Computed values

Calculations on ordered NaMnP₀.₅As₀.₅ [P4mm] (opposite spins on successive (100) layers) with DFT (r2SCAN) yield a max. atomic spin moment ms of 3.596 Bohr magnetons.
With SevenNet-0 (machine-learned potential), we obtain for L10 NiFe [P4/mmm] ([001] axis strained uniaxially by -1.6%) a strain-induced change in total energy of 1.279 meV atom⁻¹ and a longitudinal stress in uniaxial tension (+) or compression (−) of -2.263 GPa.